Simulation summary

## δ-TiN, uniaxial [001] strain of +1%
GGA-PBEsol results
min. optical phonon freq. at Γ (imag. as negative): 504.6 1/cm

## Cd2SeTe [P3m1, No. 156], +1.5% isotropic strain within the (0001) plane
GGA-PBE results
min. optical phonon freq. at Γ (imag. as negative): 31.35 1/cm